Calculated properties

Ir2P(111) grown on GeSe(100)
functional: r2SCAN+rVV10
remark: this method failed a lab check: work of separation
work of separation W_sep: 1.56 J m-2